Calculated properties

| Formula | Symmetry | Theory | Result |
|---|---|---|---|
| RbKRuF6 | P312, No. 149 | r2SCAN | atomic volume 20.1 Å³ per atom |
| KPu2Cl6 | P-31m, No. 162 | r²SCAN+U | energy above the convex hull 24 meV atom⁻¹; calculated density 4.03 g/cm³ |
| Ba4UTi3O12 | I4/mmm | r²SCAN+U | atomic volume 13.9 Å³ per atom |
| LiCaGaN2 | P21/c, No. 14 | r2SCAN | Eg (r2SCAN, no SOC) 2.80 eV |